- Fm-3m Mg2Si(110) on R-3m CaCN2(01-12): r2SCAN+rVV10 with HSE06 band edges VBO (Mg2Si − CaCN2) 2.53 eV, CBO (Mg2Si − CaCN2) -1.79 eV
- fluorite ThO2(111)/trigonal Nd2O2Se(0001) heterojunction: r2SCAN+rVV10 with HSE06 band edges (remark: 4f levels left out) VBO (ThO2 − Nd2O2Se) -1.62 eV, CBO (ThO2 − Nd2O2Se) 1.43 eV
- cubic SrF2(110)/orthorhombic CaNb2O4(100) heterojunction: r2SCAN+rVV10 with HSE06 band edges VBO (SrF2 − CaNb2O4) -6.33 eV, CBO (SrF2 − CaNb2O4) 0.651 eV
- orthorhombic CaCl2(100)/monoclinic B4C(010) heterojunction: r2SCAN+rVV10 with HSE06 band edges VBO (CaCl2 − B4C) -2.20 eV, CBO (CaCl2 − B4C) 1.06 eV
- TiO2(110) (P42/mnm)/hexagonal InGaO3(0001) heterojunction: r2SCAN+rVV10 with HSE06 band edges VBO (TiO2 − InGaO3) 0.603 eV, CBO (TiO2 − InGaO3) 0.681 eV
- P42/mnm SnO2(110) on F-43m CdSe(110): r2SCAN+rVV10 with HSE06 band edges VBO (SnO2 − CdSe) -2.17 eV, CBO (SnO2 − CdSe) -0.711 eV
- tetragonal PdS(001)/stannite Cu2CdGeTe4(001) heterojunction: r2SCAN+rVV10 with HSE06 band edges VBO (PdS − Cu2CdGeTe4) -0.621 eV, CBO (PdS − Cu2CdGeTe4) -0.265 eV
- tetragonal AgYTe2(001)/monoclinic LaNbO4(110) heterojunction: r2SCAN+rVV10 with HSE06 band edges VBO (AgYTe2 − LaNbO4) 1.82 eV, CBO (AgYTe2 − LaNbO4) -2.01 eV
- rock-salt LiF(100)/hexagonal Al5C3N(0001) heterojunction: r2SCAN+rVV10 with HSE06 band edges VBO (LiF − Al5C3N) -5.64 eV, CBO (LiF − Al5C3N) 3.91 eV
- hexagonal MoS2(0001)/rhombohedral InF3(01-12) heterojunction: r2SCAN+rVV10 with HSE06 band edges VBO (MoS2 − InF3) 4.74 eV, CBO (MoS2 − InF3) -0.248 eV
- cuprite Cu2O(110)/cubic ZnGa2O4(110) heterojunction: r2SCAN+rVV10 with HSE06 band edges VBO (Cu2O − ZnGa2O4) 2.93 eV, CBO (Cu2O − ZnGa2O4) 0.459 eV
- cubic SrTiO3(110)/zinc-blende BeTe(110) heterojunction: r2SCAN+rVV10 with HSE06 band edges VBO (SrTiO3 − BeTe) -3.32 eV, CBO (SrTiO3 − BeTe) -2.37 eV